Simulation summary

Q: What does rev-vdW-DF2 give for the (100) surface of SrAu3Si2 (C2/m) (7.3 Å film)?
A: The density of states within about 0.2 eV of the Fermi level is 0.373 states/eV per atom.

Q: What does HSE give for MnRhCoZn (F-43m) (remark: doubtful: it includes the strain energy of another functional's geometry)?
A: The energy of formation is -0.23 eV per atom.

Task: estimate the r²SCAN result for the (100) surface of Na3CrO4 (I-42m) (7.5 Å film).
Answer: net moment 0.12 μB per atom

Q: What does rVV10 give for Bi substituting for Ta in Ta2NbMoSe8 (P-6m2) (25% Bi)?
A: The density of states within about 0.4 eV of the Fermi level is 0.565 states/eV per atom.

Q: What does HSE give for Ni<sub>Au</sub> in Ba<sub>2</sub>Au (I4<sub>1</sub>/amd) (1 in 8)?
A: The density of states within about 0.4 eV of the Fermi level is 0.695 states/eV per atom.

Q: What does r²SCAN+rVV10 give for a 2D slab of Hf<sub>3</sub>Te<sub>2</sub> (I4/mmm) (3 layers)?
A: The cleavage energy is 0.48 J/m².

Q: What does MGGAC give for Ca<sub>3</sub>Cu<sub>2</sub>O<sub>4</sub>Br<sub>2</sub> (I4/mmm)?
A: The density of states within about 0.4 eV of the Fermi level is 0.142 states/eV per atom.

Q: What does GGA-PBEsol give for H<sub>O</sub> (next to 4 Ca) in pyrochlore Ca<sub>2</sub>Ta<sub>2</sub>O<sub>7</sub> (1 in 28) (remark: doubtful: the moment doesn't fit the electron count, so bands are partly filled on this k-mesh)?
A: The net spin moment of the cell is 0.775 μB and the largest spin moment on one atom is 0.100 μB.

Task: estimate the SOGGA result for a (100) slab of Ga<sub>3</sub>Al<sub>2</sub>Sb<sub>5</sub> (C2) (9.7 Å film) (remark: doubtful: it includes the strain energy of another functional's geometry).
Answer: surface energy 0.70 J/m²

Q: What does rVV10 give for SnGeBi4Te8 (P2/m)?
A: The computed smallest direct gap is 0.417 eV.

Task: estimate the r²SCAN+rVV10 result for a 2D slab of Sn<sub>2</sub>PtSe<sub>6</sub> (R-3) (2 layers).
Answer: cleavage energy 0.30 J/m²

Task: estimate the HSE result for S<sub>O</sub> (3-fold site) in BaSi<sub>4</sub>O<sub>9</sub> (P-6c2) (1 in 18).
Answer: computed widest gap near the Fermi level 5.262 eV and computed gap between filled and empty levels 5.262 eV

Q: What does MACE-MPA-0 (machine-learned potential) give for a (100) slab of PdAu<sub>4</sub>Ag<sub>4</sub> (I4/mmm) (8.6 Å film)?
A: The surface energy is 0.94 J/m².

Task: estimate the HISS result for the (010) surface of YHOSe (P21/m) (11.8 Å film).
Answer: ionization potential 5.71 eV

Q: What does SG4 give for a (11-20) slab of LuLaO<sub>2</sub> (R-3m) (8.4 Å film) (remark: doubtful: it includes the strain energy of another functional's geometry)?
A: The surface energy is 1.51 J/m².

Q: What does HSE give for the (001) surface of LiUN2 (I41/amd) (11.0 Å film) (remark: doubtful)?
A: The electron affinity is 1.51 eV.

Task: estimate the mBEEF result for a (111) slab of Ba<sub>2</sub>IrO<sub>6</sub> (Fm-3m) (14.0 Å film).
Answer: density of states within about 0.2 eV of the Fermi level 0.748 states/eV per atom

Task: estimate the HSE result for a (100) slab of Na<sub>2</sub>ZnSiSe<sub>4</sub> (I-4) (13.3 Å film).
Answer: computed smallest direct gap 3.282 eV

Task: estimate the HSE result for Cd<sub>4</sub>ZnSTeSe<sub>3</sub> (C2).
Answer: computed band gap 1.51 eV

Task: estimate the GGA-PBEsol result for N<sub>C</sub> (next to 4 Si) in Ta<sub>2</sub>TiSi<sub>2</sub>C<sub>5</sub> (P3m1) (1 in 15).
Answer: substitution energy -1.35 eV

Q: What does GGA-PBEsol give for Cs<sub>2</sub>Li<sub>3</sub>Br<sub>5</sub> (C2/m)?
A: The volume is 30.1 Å³ per atom.

Q: What does PET-MAD-S 1.6 (machine-learned potential) give for Ba<sub>2</sub>SrAg (R3m)?
A: The lowest optical phonon at the zone centre (negative if imaginary) is 31.96 cm⁻¹.

Q: What does GGA-PBEsol give for a (010) slab of In<sub>3</sub>AlN<sub>3</sub>P (Cm) (3.6 Å film)?
A: The work function is 4.36 eV.

Q: What does PET-MAD-S 1.6+D3(BJ) (machine-learned potential) give for TaAt<sub>4</sub> (C2/m)?
A: The bulk modulus is 13 GPa.

Q: What does r²SCAN give for the (11-20) surface of LaCrAs2 (R-3m) (4.0 Å film)?
A: The density of states within about 0.2 eV of the Fermi level is 0.379 states/eV per atom, the spin polarisation near the Fermi level is 99.77 % and the largest spin moment on one atom is 3.219 μB.

Task: estimate the HSE result for neutral V<sub>Hf</sub> in Hf<sub>2</sub>GaC (R-3m) (28-atom cell, from the pure elements) (remark: doubtful: it includes the strain energy of another functional's geometry).
Answer: defect formation energy 5.49 eV

Q: What does PET-OMat-S (machine-learned potential) give for Ta<sub>3</sub>MoSi<sub>2</sub> (Fmm2)?
A: The energy of formation is -0.49 eV per atom.

Q: What does HSE give for SrCaPb<sub>4</sub>Sn<sub>2</sub>Te<sub>8</sub> (I4/mmm)?
A: The energy of formation is -0.76 eV per atom.

Task: estimate the PBEsol0 result for neutral P<sub>In</sub> (site 4 of 4) in In<sub>7</sub>NP<sub>6</sub> (Imm2) (28-atom cell).
Answer: computed widest gap near the Fermi level 1.440 eV and computed gap between filled and empty levels 1.440 eV

Task: estimate the optB86b-vdW result for the (010) surface of GaAl2P2Sb (Cm) (6.0 Å film).
Answer: ionization potential 5.47 eV

Task: estimate the HISS result for a (110) slab of orthorhombic BaVS<sub>3</sub> (5.7 Å film).
Answer: largest spin moment on one atom 1.193 μB

Q: What does r²SCAN give for a (100) slab of Si<sub>2</sub>CSn (Fmm2) (5.5 Å film)?
A: The electron affinity is 4.59 eV.